Al(iPr-amd)I adsorbed on Al/Ni-terminated NiAl(110), iPr-amd: N,N'-diisopropylacetamidinate by rev-vdW-DF2 (remark: a bond is so stretched that an adsorbate may be little more than its pieces; some starts fell apart, so it may be short-lived) → max. Al-N bond length (adsorbate) 1.93 Å, max. C-N bond length (adsorbate) 1.46 Å